Computed values

When N trapped at a vacancy of Ti in titanium disilicide (TiSi2) (space group Cmcm) (N coordinated by 3 Si and 1 Ti) is calculated with RPBE on rescaled r²SCAN geometries (remark: not checked against measurements), the binding energy of interstitial N to the vacancy (positive if they attract, without zero-point energy) is 0.96 eV and the binding energy of interstitial N to the vacancy (positive if they attract, with zero-point energy from r2SCAN) is 0.95 eV.